With DFT-r2SCAN, we obtain for In diffusion along the symmetrical [1-10] tilt boundary (Σ = 3, (112) boundary plane) in body-centred cubic Mo (remark: this method missed its lab check) a segregation energy relative to the most stable site in bulk Mo (negative = favourable) of -0.23 eV.